Computed values

r2SCAN gives a Si dangling bond (backed by two O and one Si) with Sb in place of the Si near the interface of SiO2 on Si(001) (model 2) (0.9 Å into the amorphous SiO2 from interface 1) (remark: one site in one model; the defect moves or rebonds away from this site; not checked against measurements) a passivation reaction energy (negative if exothermic) exchanging atoms with rhombohedral Sb and Si (Fermi level at mid-gap of Si) of 2.15 eV.
HISS gives a Si dangling bond (backed by three Si, a centre of the Pb family) with Sb in place of the Si near the interface of SiO2 on Si0.75Ge0.25(110) strained to Si (0.8 Å into the Si0.75Ge0.25 from interface 2) (remark: one site in one model; not checked against measurements) a passivation reaction energy (negative if exothermic) exchanging atoms with rhombohedral Sb and Si (Fermi level at mid-gap of Si0.75Ge0.25) of -0.79 eV.